Simulation summary

We ran PET-OMat-S (machine-learned potential) on ordered MoSe₀.₅Te₁.₅ (P3m1, #156) (remark: doubtful: it includes the strain energy of another functional's geometry) and found that its formation enthalpy is -0.33 eV atom⁻¹. We ran PW91 on the cesium thallium bismuth fluoride Cs₂TlBiF₆ (Fm3̄m, #225) (remark: doubtful: it includes the strain energy of another functional's geometry) and found that its formation enthalpy is -2.59 eV atom⁻¹. When ordered In₀.₅Ga₀.₅Se₀.₅Te₀.₅ (P4mm, #99) is calculated with PBEsol, the formation enthalpy is -0.10 eV atom⁻¹. We ran PET-OMat-S (machine-learned potential) on ordered Sc₀.₅In₀.₂₅Al₀.₂₅N (R3̄m, #166) and found that its formation enthalpy is -1.14 eV atom⁻¹. We ran LDA on Mg2SnSiN4 (Aem2) (remark: doubtful: the cell isn't fully relaxed) and found that its formation enthalpy is -0.98 eV atom⁻¹. When Pb3HgSeTe3 (R3m) is calculated with PET-OMat-S (machine-learned potential), the formation enthalpy is -0.26 eV atom⁻¹. When ordered SnS₀.₅Te₀.₅ (C2/m, #12) is calculated with PBE, the formation enthalpy is -0.31 eV atom⁻¹. When copper gallium oxide (CuGaO₂) (P3m1, #156) is calculated with PW91 (remark: doubtful: it includes the strain energy of another functional's geometry), the formation enthalpy is -1.02 eV atom⁻¹. When zirconium silicate (ZrSiO₄) (C2, #5) is calculated with PBEsol (remark: doubtful: it includes the strain energy of another functional's geometry), the formation enthalpy is -2.88 eV atom⁻¹. In the lab, ZrSiO4 (zircon, I41/amd) shows a formation enthalpy of -2034.2 kJ/mol (298 K). When BiSbTe3 (R3m) is calculated with MACE-MPA-0 (machine-learned potential) (remark: doubtful: it includes the strain energy of another functional's geometry), the formation enthalpy is -0.21 eV atom⁻¹. We ran PBE+D3(BJ) on GaAsS2Se2 (Pm) and found that its formation enthalpy is -0.19 eV atom⁻¹. When D03 Cu₃Al is calculated with PBE, the formation enthalpy is -0.17 eV atom⁻¹. Experimentally, Cu3Al (phase not stated) has a formation enthalpy of -16.8 kcal/mol (298 K). We ran SevenNet-l3i5 (machine-learned potential) on Mn3Ni3GeP2 (P-6) and found that its formation enthalpy is -0.50 eV atom⁻¹. When yttrium orthoaluminate (YAlO₃) (R3̄c, #167) is calculated with PBE, the formation enthalpy is -3.27 eV atom⁻¹. When YAlO3 (perovskite, Pnma) is measured, the formation enthalpy is -1813.4 kJ/mol, or -3.7589 eV/atom (298 K). When the tin tungsten selenide SnWSe₄ (P2/m, #10) is calculated with MACE-MPA-0 (machine-learned potential) (remark: doubtful: it includes the strain energy of another functional's geometry), the formation enthalpy is -0.24 eV atom⁻¹. We ran PBE on intermetallic W₂CoGa (Fm3̄m, #225) and found that its formation enthalpy is 0.36 eV atom⁻¹.